Simulation summary

[G0W0 from r2SCAN] lithium nickel vanadate [No. 91], start: r²SCAN: QP gap E_g from r2SCAN-based G0W0 = 3.29 eV, smallest same-spin direct gap from G0W0 on top of r²SCAN = 3.32 eV, energy separation between spin-up and spin-down conduction band edges from one-shot GW on r2SCAN = 0.31 eV, exchange splitting of the valence band maximum from G₀W₀ on top of r²SCAN = 0.04 eV
[G0W0 from r2SCAN] MnTiO₄ (manganese titanium oxide) [No. 113], start: r²SCAN: QP gap E_g from r2SCAN-based G0W0 = 2.12 eV, smallest same-spin direct gap from G0W0 on top of r²SCAN = 2.32 eV, energy separation between spin-up and spin-down conduction band edges from one-shot GW on r2SCAN = 0.00 eV, exchange splitting of the valence band maximum from G₀W₀ on top of r²SCAN = 0.00 eV
[G0W0 from r2SCAN] MgNiO₂ (magnesium nickel oxide) [No. 123], start: r²SCAN: QP gap E_g from r2SCAN-based G0W0 = 4.10 eV, smallest same-spin direct gap from G0W0 on top of r²SCAN = 4.14 eV, energy separation between spin-up and spin-down conduction band edges from one-shot GW on r2SCAN = 0.00 eV, exchange splitting of the valence band maximum from G₀W₀ on top of r²SCAN = 0.00 eV